Task: estimate the transition-state theory on optB88-vdW//r2SCAN+rVV10 result for the reaction Hf(NMe2)4 → Hf(NMe2)3* + NMe2* (Hf(NMe2)4 = tetrakis(dimethylamido)hafnium) at a full inhibitor layer of butanethiol (bound by BuSH → C4H9S* + ½ H2; 5.9 per nm²) on bare Cu(100) slab (surface cell area 1.01 nm², p = 10 Pa) (remark: not checked against measurements; a surface atom is drawn up, over an unknown barrier; from a constrained structure, not a true saddle; its electronic state is in doubt; with estimated vibrations).
Answer: log10 of the rate constant of the reaction from the adsorbed state in s⁻¹ (250 °C) -25.3

Q: What does optB88-vdW//r2SCAN+rVV10 give for tetrakis(ethylmethylamido)hafnium adsorbed on α-cristobalite SiO2(101) with 4.9 single silanols per nm² (1.63 nm² cell) (remark: not checked against measurements)?
A: The molecular adsorption energy (negative if bound) is -1.46 eV.

Task: estimate the transition-state theory on r2SCAN+rVV10 result for the reaction O-H* + Hf(MeCp)2Me(OMe) → O-Hf(MeCp)2Me* + MeOH (Hf(MeCp)2Me(OMe) = methoxo(methyl)bis(methylcyclopentadienyl)hafnium) on silicon (100)-(2×1) surface in which every dimer carries one OH group and one hydrogen atom (OH always on the same side of the row) (surface cell area 1.18 nm², p = 10 Pa) (remark: not checked against measurements).
Answer: Arrhenius activation energy of desorption of the gaseous product (250 °C) 0.62 eV, log10 of the prefactor of desorption of the gaseous product in s⁻¹ (250 °C) 17.2 and log10 of the rate constant of desorption of the gaseous product in s⁻¹ (250 °C) 11.2

Q: What does r2SCAN+rVV10 give for MoCl5 adsorbed on a full inhibitor layer of 1-octanethiol (bound by OctSH → C8H17S* + ½ H2; 5.6 per nm²) on bare TiN(100) (1.78 nm² cell) (remark: not checked against measurements)?
A: The molecular adsorption energy (negative if bound) is -0.81 eV.

Q: What does transition-state theory on rev-vdW-DF2//r2SCAN+rVV10 give for the reaction [C8H17O3P]H* + Hf(NMe2)4 → [C8H17O3P]Hf(NMe2)3* + HNMe2 (Hf(NMe2)4 = tetrakis(dimethylamido)hafnium) at a full inhibitor layer of octylphosphonic acid (bound by OctPO3H2 + OH* → PC8H17O3* + H* + H2O; 5.0 per nm²), less one molecule per cell, on amorphous HfO2 with 6.7 OH/nm² (surface cell area 1.19 nm², p = 10 Pa) (remark: not checked against measurements; from a constrained structure, not a true saddle; one patch of a glass that a learned potential made; the final products' energy is unknown; the reference layer relaxed to a lower form; with estimated vibrations)?
A: The log10 of the net rate per site in s⁻¹, ignoring competing reactions (150 °C) is -59.2, the log10 of the net rate per site in s⁻¹, ignoring competing reactions (250 °C) is -49.4 and the log10 of the net rate per site in s⁻¹, ignoring competing reactions (350 °C) is -42.7.

Task: estimate the r2SCAN+rVV10 result for Mo(CO)6 adsorbed on H-capped germanium (100)-(2×1) surface, one H on each atom of the dimers (lateral cell area: 1.28 nm²).
Answer: change in the cell's dipole moment on adsorption (positive if its positive end points outward) 0.00 e Å, zero-point correction to the adsorption energy 0.01 eV and harmonic entropy of adsorption (250 °C, 1 bar) -166 J/(mol K)

Q: What does transition-state theory on rev-vdW-DF2//r2SCAN+rVV10 give for the reaction Ru(tmm)(CO)3 → Ru(tmm)(CO)2* + CO* (Ru(tmm)(CO)3 = tricarbonyl(trimethylenemethane)ruthenium) at a full inhibitor layer of dichlorodimethylsilane (bound by SiMe2Cl2 → SiC2H5Cl2* + ½ H2; 2.5 per nm²), less one molecule per cell, on bare Ru(0001) slab (surface cell area 1.57 nm², p = 10 Pa) (remark: not checked against measurements; the inhibitors move aside, over an unknown barrier; with estimated vibrations)?
A: The log10 of the net rate per site in s⁻¹, ignoring competing reactions (150 °C) is 4.2, the log10 of the net rate per site in s⁻¹, ignoring competing reactions (250 °C) is 4.2 and the log10 of the net rate per site in s⁻¹, ignoring competing reactions (350 °C) is 4.1.

Q: What does transition-state theory on r2SCAN+rVV10 give for the reaction Ru(acac)2(CO)2 → Ru(acac)2(CO)* + CO (Ru(acac)2(CO)2 = bis(acetylacetonato)dicarbonylruthenium) on amorphous TiO2 with 4.1 OH per nm² (1.46 nm² cell, gas at 10 Pa) (remark: this method missed its lab check on sticking probabilities; a lower, reacted state exists; one patch of a glass that a learned potential made; with estimated vibrations)?
A: The Arrhenius activation energy of the reaction from the adsorbed state (250 °C) is 1.54 eV, the log10 of the prefactor of the reaction from the adsorbed state in s⁻¹ (250 °C) is 13.3, the log10 of the rate constant of the reaction from the adsorbed state in s⁻¹ (250 °C) is -1.5, the log10 of the reverse rate constant in s⁻¹ (250 °C) is 5.3 and the log10 of the reaction probability per collision (250 °C) is -10.3.

Q: What does optB88-vdW//r2SCAN+rVV10 give for the reaction O-H* + MoCl5 → O-MoCl4* + HCl at a full inhibitor layer of (dimethylamino)trimethylsilane (bound by SiMe3(NMe2) + H* → SiC3H9* + C2H7N; 2.7 per nm²), less one molecule per cell, on amorphous MoO3 with 4.1 OH/nm² (model of the native oxide on Mo) (lateral cell area: 1.46 nm²) (remark: not checked against measurements; from a constrained structure, not a true saddle; one patch of a glass that a learned potential made; the products lie above the transition state)?
A: The transition-state energy (relative to the separated reactants) is -0.70 eV and the shift of the transition-state energy by the inhibitor (inhibited less uninhibited surface, each at its best site) is -0.26 eV.

Q: What does transition-state theory on r2SCAN+rVV10 give for MoCl5 adsorbed on a full inhibitor layer of benzoic acid (bound by PhCOOH → C7H5O2* + ½ H2; 2.0 per nm²), less one molecule per cell, on bare W(110) slab (surface cell area 1.48 nm², p = 10 Pa) (remark: not checked against measurements; with estimated vibrations)?
A: The log10 of the equilibrium fractional coverage by the intact molecule, ignoring reactions (400 °C) is 0.0.

Task: estimate the rev-vdW-DF2//r2SCAN+rVV10 result for the reaction O-H* + HfCp(NMe2)3 → O-Hf(C5H5)(NMe2)2* + HNMe2 (HfCp(NMe2)3 = (cyclopentadienyl)tris(dimethylamido)hafnium) on OH-terminated wurtzite ZnO(0001) with a bridging hydroxyl density of 5.6 nm⁻² (lateral cell area: 1.08 nm²) (remark: r2SCAN+rVV10 missed its lab check on barriers; a lower path may exist; a lower, reacted state exists; includes a rearrangement of the surface; other bonds change too; the adsorbed molecule has a nearly broken bond; the polar slab has an unscreened field).
Answer: activation barrier (from the adsorbed state) 0.10 eV

Q: What does r2SCAN+rVV10 give for tetrakis(dimethylamido)hafnium adsorbed on a full inhibitor layer of butanethiol (bound by BuSH → C4H9S* + H*; 4.4 per nm²), less one molecule per cell, on bare NiSi(010) surface, indexed in Pnma with b as the shortest axis (lateral cell area: 1.13 nm²) (remark: crowded by its periodic images; the reference layer relaxed to a lower form; the slab has a lower form)?
A: The shortest distance from the molecule's Hf to an inhibitor's H is 3.09 Å, the height of the precursor's Hf above the undisturbed layer's top heavy atom is 3.4 Å and the net Bader charge of the adsorbed molecule is 0.02 e.

Q: What does transition-state theory on r2SCAN+rVV10 give for the reaction Hf(NMe2)4 → Hf(NMe2)3* + NMe2* (Hf(NMe2)4 = tetrakis(dimethylamido)hafnium) at a full inhibitor layer of (dimethylamino)trimethylsilane (bound by SiMe3(NMe2) → SiC3H9* + C2H6N*; 1.3 per nm²), less one molecule per cell, on clean (001) surface of C54-TiSi2 (surface cell area 1.57 nm², p = 10 Pa) (remark: not checked against measurements; the slab has a lower form; with estimated vibrations)?
A: The Arrhenius activation energy of the reaction from the adsorbed state (250 °C) is 0.62 eV and the log10 of the rate constant of the reaction from the adsorbed state in s⁻¹ (250 °C) is 7.1.

Task: estimate the transition-state theory on r2SCAN+rVV10 result for the reaction Ru(EtCp)* + H2 → RuH* + EtCpH on a-Ta2O5/O-Ru(EtCp)* with 4.7 OH nm⁻², formed via O-H* + Ru(EtCp)(NC4H4) → O-Ru(EtCp)* + pyrrole (surface cell area 1.27 nm², p = 10 Pa) (remark: not checked against measurements; a lower path may exist; one patch of a glass that a learned potential made; the slab has a lower form).
Answer: Arrhenius activation energy of the reaction from the adsorbed state (250 °C) 1.38 eV, log10 of the prefactor of the reaction from the adsorbed state in s⁻¹ (250 °C) 12.6, log10 of the rate constant of the reaction from the adsorbed state in s⁻¹ (250 °C) -0.7, log10 of the reverse rate constant in s⁻¹ (250 °C) 4.1 and log10 of the forward rate per site in s⁻¹, ignoring the reverse reaction (250 °C) -7.9

Q: What does r2SCAN+rVV10 give for the reaction MoF6 → MoF4* + F* + F* at a full inhibitor layer of ethanol (bound by EtOH → C2H5O* + ½ H2; 5.9 per nm²), less one molecule per cell, on bare Mo(110) (1.54 nm² cell) (remark: not checked against measurements; the inhibitors move aside, over an unknown barrier; the reference layer relaxed to a lower form)?
A: The transition-state energy (relative to the separated reactants) is -3.33 eV, the activation barrier (from the adsorbed state) is 0.81 eV and the reaction energy (from the separated reactants to the adsorbed products) is -4.37 eV.

Q: What does r2SCAN+rVV10 give for the reaction N-H* + Mn(EtCp)2 → N-Mn(EtCp)* + EtCpH (Mn(EtCp)2 = bis(ethylcyclopentadienyl)manganese) on amorphous Si3N4 with 4.3 NH2 and 4.3 NH per nm² (1.16 nm² cell) (remark: not checked against measurements; its edge-sharing tetrahedra may be unusually reactive; one patch of a glass that a learned potential made; the gas's spin state is unsure; the slab has a lower form)?
A: The reaction energy (from the separated reactants to the adsorbed products) is -1.16 eV and the reaction energy (from the separated reactants to the separated products) is -0.36 eV.